Simulation summary

When the gas-phase dissociative ionization e⁻ + PH2(SH) → PH(SH)⁺ + H + 2 e⁻ is calculated with ωB97M-V//ωB97X-D3(BJ) (remark: not checked against measurements), the reaction threshold energy from thermochemistry at 0 K is 11.25 eV.

When SiCl(NH2)⁺ formation from gas-phase SiCl2(NH2) (e⁻ + SiCl2(NH2) → SiCl(NH2)⁺ + Cl + 2e⁻) is calculated with ωB97M-V//ωB97X-D3(BJ) (remark: not checked against measurements), the reaction threshold energy from thermochemistry at 0 K is 11.60 eV.

When Pt(CO)2⁺ formation from gas-phase PtCl(CO)2 (e⁻ + PtCl(CO)2 → Pt(CO)2⁺ + Cl + 2e⁻) is calculated with CCSD(T)//ωB97X-D3(BJ) (remark: not checked against measurements), the reaction threshold energy from thermochemistry at 0 K is 11.03 eV.

We ran B2GP-PLYP-D3(BJ)//ωB97X-D3(BJ) on the gas-phase dissociative ionization e⁻ + MoMe5 → MoMe4 + CH3⁺ + 2 e⁻ (remark: not checked against measurements) and found that its reaction threshold energy from thermochemistry at 0 K is 11.11 eV.